Simulation summary

DFT-r2SCAN run on Fe3Ga (Immm), +1% uniaxial strain along [010] finished: maximum first-shell bond length around iron = 3.042 Å, strain averaged over the two transverse directions = -0.311 %
DFT-PBEsol run on ordered LiIn0.5Ga0.5Se2 (I-4) finished: bulk modulus B_0 = 36 GPa
HSEsol+SOC run on Cr2MoN4V (P3m1) finished: calculated E_gap = 0.00 eV
MACE-MPA-0 (machine-learned potential) run on MnNiSi4 (P4/mmm) finished: bulk modulus B_0 = 161 GPa
DFT-PBEsol run on ordered Ba0.25Sr0.75O (Cmmm) (remark: without LO-TO splitting) finished: highest Γ-point phonon frequency = 436 cm-1
SevenNet-0 (machine-learned potential) run on Zr3Mn2Pd (P4/mmm) (remark: without LO-TO splitting) finished: highest Γ-point phonon frequency = 220 cm-1
DFT-r2SCAN run on O8SiSn6 (F-43m), at 7.5 GPa finished: lowest zone-center optical phonon frequency (negative if imaginary) = -90.89 cm-1
BEEF-vdW run on MoSe2 (Pa-3) finished: electronic density of states near the Fermi level (within about 0.4 eV) = 0.318 states/eV per atom, near-E_F spin polarization = -45.36 %, highest spin moment of any atom = 2.006 μ_B
DFT-r2SCAN run on TaV5W2 (I4/mmm) finished: phonon contribution to the basal-plane electrical resistivity at 300 K = 17.31 μΩ·cm, c-axis electron-phonon resistivity at 300 K = 16.73 μΩ·cm, electron-phonon coupling constant λ = 0.898, electronic MFP λ_e (T = 300 K) = 3.194 nm
DFT (LDA) run on ordered Hf0.5Zr0.5Ir2Ga (Cmmm) finished: electronic density of states near the Fermi level (within about 0.4 eV) = 0.250 states/eV per atom
GLLB-SC run on MgCN2 (R-3m), at 12 GPa (remark: doubtful: the differences between the cells may be largely numerical noise or rounding) finished: m_e* = 1.10 m₀
HLE17 run on ordered CdS0.25Se0.75 (Pm), (001)-plane biaxial strain: -0.8% finished: calculated direct gap E_g,dir = 1.622 eV
MACE-MPA-0 (machine-learned potential) run on AsN2PTa4 (P-6m2) finished: lowest zone-center optical phonon frequency (negative if imaginary) = 73.56 cm-1
evGW0@PBEsol run on CdO6TeTi (P312) finished: calculated E_gap = 4.36 eV
DFT-HSE06 run on ordered Ba2Al0.5Ga0.5Te4 (Pm) finished: calculated E_gap = 0.00 eV
vdW-DF-cx run on CsORb (F-43m) finished: hole effective mass (harmonic mean over directions) = 2.171 m₀
vdW-DF3-opt1 run on Ag2CdSnBr6 (R3), on the lattice of Na2CdSnBr6 finished: calculated E_gap = 1.89 eV
WC+SOC run on HfTaIn4 (P4/mmm), -2% biaxial strain in the (001) plane finished: electronic density of states near the Fermi level (within about 0.2 eV) = 0.416 states/eV per atom
HSE06+D3(BJ) run on MoNbS4 (Amm2) finished: lowest zone-center optical phonon frequency (negative if imaginary) = 163.3 cm-1
SOGGA11 run on GaZr5 (Cmmm) finished: mean atomic volume = 21.9 Å3/atom
r²SCAN+D4 run on CaMg2Se3 (Immm) finished: hole effective mass (harmonic mean over directions) = 0.449 m₀
DFT-PBEsol run on BNbRu3 (Pm-3m) finished: Poisson's ratio ν_H in the Hill approximation = 0.238, longitudinal wave speed c_L in a polycrystal = 7.180 km s⁻¹, polycrystalline transverse sound velocity = 4.210 km s⁻¹, θ_D from the mean sound velocity = 589.6 K
DFT-PBEsol run on Hf2ZrC2N (I4mm) finished: heat of formation = -1.32 eV per atom
DFT-PBEsol run on Mg3Zn4S7 (R3m) finished: static dielectric constant κ = 8.1